First-principles data

When TiNiIr2 in P4/mmm is calculated with r²SCAN, the N(EF) including spin-orbit coupling is 0.53 per eV per atom and the E_coh with spin-orbit coupling is 6.18 eV atom⁻¹.